Calculated properties

We ran DFT (r2SCAN) on Pa2CTe2 in C2/m and found that its minimum Pa–C interatomic distance is 2.29 Å and its minimum Pa–Te interatomic distance is 3.14 Å.

We ran DFT (r2SCAN) on Nd5Fe2B6 in R-3m and found that its minimum B–B interatomic distance is 1.81 Å, its minimum Fe–B interatomic distance is 2.15 Å, its minimum Nd–B interatomic distance is 2.74 Å and its minimum Nd–Fe interatomic distance is 3.00 Å.

When Pt2Sr3P3 in No. 63 is calculated with DFT (r2SCAN), the minimum P–P interatomic distance is 2.28 Å, the minimum Pt–P interatomic distance is 2.41 Å and the minimum Sr–P interatomic distance is 3.05 Å.

When Ga5IrCa in No. 123 is calculated with DFT (r2SCAN), the minimum Ir–Ga interatomic distance is 2.55 Å, the minimum Ga–Ga interatomic distance is 2.68 Å and the minimum Ca–Ga interatomic distance is 2.99 Å.

When Mo6ZrRb8O24 in No. 12 is calculated with DFT (r2SCAN), the minimum Mo–O interatomic distance is 1.74 Å, the minimum Zr–O interatomic distance is 2.09 Å and the minimum Rb–O interatomic distance is 2.75 Å.

We ran DFT (r2SCAN) on GaAg3Sr2 in No. 69 and found that its minimum Ag–Ga interatomic distance is 2.61 Å and its minimum Sr–Ag interatomic distance is 3.39 Å.

We ran DFT (r2SCAN) on SnNi4Ca2As3 in No. 115 and found that its minimum Ni–As interatomic distance is 2.33 Å, its minimum Ni–Sn interatomic distance is 2.49 Å and its minimum Ca–Ni interatomic distance is 3.11 Å.

We ran DFT (r2SCAN) on ZnZr4P in No. 124 and found that its minimum P–P interatomic distance is 2.71 Å, its minimum Zn–Zn interatomic distance is 2.71 Å and its minimum Zr–P interatomic distance is 2.76 Å.